Computed values

Crystal & Case & Method & Remark & C_Q(¹⁷O) [MHz] & η$_{Q}$ \\
\hline
amorphous InGaZnO$_{4}$ generated with a cooling rate of 270 K/ps & O atom (bonded to 1 Ga and 2 Zn at 1.83 to 1.91 Å), quenched sample no. 3, free of defects & DFT-r2SCAN & such values missed their lab check; a learned potential made the glass & 5.18 & 0.58 \\